Simulation summary

## Ti4S4Te3Se, sheet
DFT-LDA results
electron work function: 5.01 eV

## TaS2, sheet, +2.4% biaxial strain in its plane
PW91 results
electron work function: 6.06 eV

## Mo2ReS5Se, sheet, +2% uniaxial strain along a shortest lattice vector, other dimensions held
GGA-PBE results
remark: doubtful
electron work function: 4.49 eV

## CuFeCl4, two-dimensional structure
GGA-PBEsol results
electron work function: 6.10 eV